| crystal | space group | theory | ΔEf [eV per atom] |
|---|---|---|---|
| Cs2AgYF6 | Fm-3m | HSE06 | -3.10 |
| Si3H8O(OH)2 | P1 | r²SCAN+D4 | -0.72 |